Simulation summary

Cu<sub>2</sub>Al<sub>3</sub> [P-3m1, no. 164], (10-10) surface, terminated by half a plane of Al over CuAl
functional: r²SCAN
tensile surface stress averaged over directions: 2.6 N/m

BaCu2P4 [Fddd], (133) surface, ending in CuP2 over P
functional: r²SCAN
tensile surface stress averaged over directions: 0.3 N/m

FeGe<sub>2</sub> [Fm-3m, no. 225], (110) surface, terminated by half a plane of FeGe<sub>2</sub> over FeGe<sub>2</sub>
functional: r²SCAN
tensile surface stress averaged over directions: 1.4 N/m

BaSi [Cmcm, no. 63], (010) surface, terminated by Ba over Si
functional: r²SCAN
tensile surface stress averaged over directions: 0.8 N/m

Y<sub>5</sub>Pt<sub>2</sub>Sb [I4/mcm, no. 140], (001) surface, terminated by half a plane of Sb over 2 Y
functional: r²SCAN
tensile surface stress averaged over directions: -0.4 N/m

rock salt HgTe, (100) surface, terminated by HgTe over HgTe
functional: r2SCAN+rVV10
tensile surface stress averaged over directions: 1.2 N/m

SrMg<sub>4</sub>Pd [Pmma, no. 51], (100) surface, terminated by half a plane of Mg over Mg and SrMgPd
functional: r²SCAN
tensile surface stress averaged over directions: 0.4 N/m

BaPtGe [P2<sub>1</sub>3, no. 198], (100) surface, terminated by Pt over Ba
functional: r²SCAN
tensile surface stress averaged over directions: -0.2 N/m

SrMnNiP<sub>2</sub> [I-4m2, no. 119], (001) surface, terminated by half a plane of Sr over P
functional: r²SCAN
tensile surface stress averaged over directions: 0.6 N/m

Rb5InPb8 [R-3m], (10-11) surface, ending in half a plane of Rb over Rb and Pb
functional: r²SCAN
tensile surface stress averaged over directions: 0.0 N/m

Sr<sub>21</sub>In<sub>8</sub>Pb<sub>7</sub> [Fm-3m, no. 225], (110) surface, terminated by Sr over 2 Pb, 2 Sr and 4 Sr
functional: r²SCAN
tensile surface stress averaged over directions: 0.3 N/m

RhRuS4 [P21/c], (010) surface, ending in 2 S over RhRu
functional: r²SCAN
tensile surface stress averaged over directions: 2.3 N/m

ZrFe<sub>6</sub>Ge<sub>4</sub> [R-3m, no. 166], (10-11) surface, terminated by half a plane of Zr over Fe
functional: r²SCAN
tensile surface stress averaged over directions: 1.2 N/m

ErAuAl [Pnma, no. 62], (101) surface, terminated by ErAu over Er
functional: r²SCAN
tensile surface stress averaged over directions: 0.2 N/m

ZrSnF6 [P2/c], (011) surface, ending in F over F and ZrF
functional: r2SCAN+rVV10
tensile surface stress averaged over directions: 0.0 N/m

monoclinic Ni<sub>3</sub>Se<sub>4</sub>, (100) surface, terminated by Ni over Se
functional: r²SCAN
tensile surface stress averaged over directions: 0.8 N/m

C<sub>7</sub>H<sub>8</sub>BNO<sub>2</sub> [P2<sub>1</sub>2<sub>1</sub>2<sub>1</sub>, no. 19], (001) surface, terminated by H over CH, H, H, CO, H, BO, C, HN and CH
functional: r2SCAN+rVV10
tensile surface stress averaged over directions: 0.0 N/m

NdAuIn [P-62m, no. 189], (10-10) surface, terminated by Nd over Au
functional: r²SCAN
tensile surface stress averaged over directions: 1.0 N/m

BaIr<sub>2</sub>O<sub>6</sub> [P-31m, no. 162], (10-11) surface, terminated by 2 O over Ir
functional: r²SCAN
tensile surface stress averaged over directions: 0.6 N/m

ScTa4C4 [I4/m], (101) surface, ending in Ta over C and Ta
functional: r²SCAN
tensile surface stress averaged over directions: 0.3 N/m

wurtzite ZnS [P63mc], (10-10) surface, ending in ZnS over ZnS
functional: r²SCAN
tensile surface stress averaged over directions: 0.1 N/m

Ti<sub>4</sub>C<sub>3</sub>O [R-3m, no. 166], (0001) surface, terminated by half a plane of O over Ti
functional: r²SCAN
tensile surface stress averaged over directions: 0.7 N/m

Mo3Pd2N [P4132], (100) surface, ending in half a plane of MoN over Pd
functional: r²SCAN
tensile surface stress averaged over directions: 2.2 N/m

MnP-type CoP, (101) surface, terminated by P over P and 2 Co
functional: r²SCAN
tensile surface stress averaged over directions: 4.6 N/m